r2SCAN+rVV10 predicts that Ag2MgSiO4 [I-4, #82] has a crystal density of 5.39 g cm⁻³, an E_hull (compound itself excluded from the hull) of 42 meV atom⁻¹ and a crystal binding energy relative to isolated atoms of 5.01 eV per atom. r2SCAN gives SmNi4As2 [P42/mnm, #136] a crystal density of 8.95 g cm⁻³, an E_hull (compound itself excluded from the hull) of 24 meV atom⁻¹ and a total DOS at the Fermi energy of 0.79 per eV per atom.